DFT results

Task: estimate the r2SCAN with a full core hole result for an O atom (neighbours Ga at 1.83 Å (which has 4 O), In at 2.14 Å (6 O), Zn at 2.15 Å (4 O), In at 2.59 Å (5 O)) in InGaZnO4 in a low-density amorphous state at 5.53 g/cm³ (sample 7, generated by quenching, no defect introduced, smeared by 1 eV, energy axis anchored to the peak position measured for ZnO) (remark: not checked against measurements; a learned potential made the glass).
Answer: maximum cross-section σ_max of the 1st of 3 O K-edge absorption peaks 0.99 Mb, O K-edge XAS intensity at the top of peak 2 of 3 (as a cross section) 0.96 Mb and photoabsorption cross-section σ at the 3rd of 3 O K-edge peaks 0.35 Mb

Q: What does LAK with a full core hole on r2SCAN geometries give for an O atom (neighbours Ga at 1.87 Å (which has 4 O), Zn at 1.90 Å (3 O), Zn at 2.00 Å (4 O), Zn at 2.38 Å (4 O)) in amorphous multicomponent oxide with In, Ga and Zn cations in a mole ratio of 1:1:2 (sample 5, generated by quenching, no defect introduced, smeared by 1 eV, energy axis anchored to the peak position measured for ZnO) (remark: not checked against measurements; a learned potential made the glass)?
A: The maximum cross-section σ_max of the 1st of 2 O K-edge absorption peaks is 1.38 Mb and the O K-edge XAS intensity at the top of peak 2 of 2 (as a cross section) is 0.42 Mb.

Task: estimate the r2SCAN with a full core hole result for an O atom (neighbours Ga at 1.82 Å (which has 4 O), Ga at 1.87 Å (4 O), Ga at 2.19 Å (5 O); 2.62 Å from the defect) at an O vacancy (charge +2; the missing O was bonded to 2 Ga and 1 Zn; nearest metals Ga at 1.6 Å, Ga at 2.4 Å, Zn at 2.7 Å, Ga at 3.0 Å and Ga at 3.5 Å) in amorphous multicomponent oxide with In, Ga and Zn cations in a mole ratio of 1:4:1 (broadening width 1 eV, energies corrected to reproduce the experimental peak in ZnO) (remark: not checked against measurements; a learned potential made the glass; includes a lasting rearrangement of the glass).
Answer: maximum cross-section σ_max of the 1st of 3 O K-edge absorption peaks 1.12 Mb, O K-edge XAS intensity at the top of peak 2 of 3 (as a cross section) 0.99 Mb and photoabsorption cross-section σ at the 3rd of 3 O K-edge peaks 0.64 Mb

Task: estimate the LAK with a full core hole on r2SCAN geometries result for an O atom (neighbours Zn at 1.90 Å (which has 4 O), In at 2.08 Å (5 O), In at 2.10 Å (6 O)) in amorphous multicomponent oxide with In, Ga and Zn cations in a mole ratio of 3:2:1 (sample 6, generated by quenching, no defect introduced, smeared by 1 eV, energy axis anchored to the peak position measured for ZnO) (remark: not checked against measurements; a learned potential made the glass).
Answer: maximum cross-section σ_max of the 1st of 2 O K-edge absorption peaks 0.83 Mb and O K-edge XAS intensity at the top of peak 2 of 2 (as a cross section) 0.92 Mb

Task: estimate the r2SCAN with half a core hole result for an O atom (neighbours Ga at 2.09 Å (which has 5 O), In at 2.13 Å (5 O), In at 2.25 Å (5 O), In at 2.51 Å (6 O)) in amorphous oxide of In and Ga in the atomic ratio 1:1 (sample 8, generated by quenching, no defect introduced, smeared by 1 eV, energy axis anchored to the peak position measured for ZnO) (remark: not checked against measurements; a learned potential made the glass).
Answer: O K-edge peak absorption cross section (single peak) 1.13 Mb

Task: estimate the r2SCAN with a full core hole result for an O atom (neighbours Zn at 1.89 Å (which has 4 O), Ga at 2.10 Å (5 O), In at 2.19 Å (5 O), In at 2.37 Å (6 O), Zn at 2.50 Å (5 O)) in amorphous In-Ga-Zn oxide (In:Ga:Zn = 2:1:3) (defect-free, quenched sample 5, 1 eV broadening, energy scale calibrated to ZnO's measured peak) (remark: not checked against measurements; a learned potential made the glass).
Answer: maximum cross-section σ_max of the 1st of 2 O K-edge absorption peaks 1.05 Mb and O K-edge XAS intensity at the top of peak 2 of 2 (as a cross section) 0.77 Mb

Task: estimate the r2SCAN with a full core hole result for an O atom (of a hydroxyl; neighbours In at 2.16 Å (which has 5 O), In at 2.29 Å (6 O), In at 2.46 Å (6 O); H at 0.972 Å; 0.97 Å from the defect) at interstitial H (charge +1; as a hydroxyl; nearest metals In at 2.7 Å, In at 2.7 Å, In at 2.7 Å, In at 3.2 Å and In at 3.2 Å) in amorphous multicomponent oxide with In, Ga and Zn cations in a mole ratio of 10:1:1 (broadening width 1 eV, energies corrected to reproduce the experimental peak in ZnO) (remark: not checked against measurements; a learned potential made the glass; the structure isn't a minimum in HSE06).
Answer: maximum cross-section σ_max of the 1st of 2 O K-edge absorption peaks 1.61 Mb and O K-edge XAS intensity at the top of peak 2 of 2 (as a cross section) 0.58 Mb

Q: What does r2SCAN with half a core hole give for an O atom (neighbours Ga at 2.07 Å (which has 6 O), In at 2.11 Å (6 O), In at 2.14 Å (6 O), In at 2.42 Å (7 O); 3.67 Å from the defect) at an O vacancy (charge +2; the missing O was bonded to 2 In and 2 Ga; nearest metals In at 1.8 Å, Ga at 2.1 Å, In at 2.2 Å, Ga at 2.6 Å and Ga at 3.4 Å) in amorphous oxide of In and Ga in the atomic ratio 2:1 (broadening width 1 eV, energies corrected to reproduce the experimental peak in ZnO) (remark: not checked against measurements; a learned potential made the glass; includes a lasting rearrangement of the glass)?
A: The maximum cross-section σ_max of the 1st of 2 O K-edge absorption peaks is 1.14 Mb and the O K-edge XAS intensity at the top of peak 2 of 2 (as a cross section) is 0.99 Mb.

Q: What does r2SCAN with half a core hole give for an O atom (neighbours Ga at 1.79 Å (which has 4 O), Zn at 1.91 Å (4 O), Zn at 1.94 Å (4 O)) in amorphous multicomponent oxide with In, Ga and Zn cations in a mole ratio of 1:3:6 (sample 6, generated by quenching, no defect introduced, smeared by 1 eV, energy axis anchored to the peak position measured for ZnO) (remark: not checked against measurements; a learned potential made the glass)?
A: The O K-edge peak absorption cross section (single peak) is 1.33 Mb.

Task: estimate the r2SCAN with half a core hole result for an O atom (neighbours Ga at 1.84 Å (which has 4 O), Ga at 1.86 Å (4 O), Ga at 2.16 Å (5 O), Zn at 2.29 Å (5 O)) in amorphous oxide of Ga and Zn in the atomic ratio 5:1 (sample 2, generated by quenching, no defect introduced, smeared by 1 eV, energy axis anchored to the peak position measured for ZnO) (remark: not checked against measurements; a learned potential made the glass).
Answer: maximum cross-section σ_max of the 1st of 2 O K-edge absorption peaks 1.23 Mb and O K-edge XAS intensity at the top of peak 2 of 2 (as a cross section) 1.24 Mb

Q: What does r2SCAN with a full core hole give for an O atom (neighbours Ga at 1.81 Å (which has 4 O), In at 2.05 Å (5 O), In at 2.22 Å (7 O)) in amorphous In-Ga oxide (In:Ga = 1:2) (defect-free, quenched sample 6, 1 eV broadening, energy scale calibrated to ZnO's measured peak) (remark: not checked against measurements; a learned potential made the glass)?
A: The maximum cross-section σ_max of the 1st of 4 O K-edge absorption peaks is 0.98 Mb, the O K-edge XAS intensity at the top of peak 2 of 4 (as a cross section) is 0.66 Mb, the photoabsorption cross-section σ at the 3rd of 4 O K-edge peaks is 0.83 Mb and the photoabsorption cross-section σ at O K-edge peak 4 of 4 is 0.37 Mb.

Q: What does r2SCAN with a full core hole give for an O atom (neighbours Ga at 1.82 Å (which has 4 O), Zn at 2.01 Å (4 O), In at 2.28 Å (5 O), In at 2.46 Å (6 O); 3.28 Å from the defect) at an O vacancy (charge +2; the missing O was bonded to 3 In; nearest metals In at 2.3 Å, In at 2.4 Å, In at 2.5 Å, Zn at 3.2 Å and In at 3.4 Å) in amorphous multicomponent oxide with In, Ga and Zn cations in a mole ratio of 2:1:2 (broadening width 1 eV, energies corrected to reproduce the experimental peak in ZnO) (remark: not checked against measurements; a learned potential made the glass; includes a lasting rearrangement of the glass)?
A: The maximum cross-section σ_max of the 1st of 2 O K-edge absorption peaks is 1.14 Mb and the O K-edge XAS intensity at the top of peak 2 of 2 (as a cross section) is 0.71 Mb.